Calculated properties

## Al2TeSe4 (#87), external pressure of 1 GPa
DD-PBE0 results
theoretical E_gap: 2.07 eV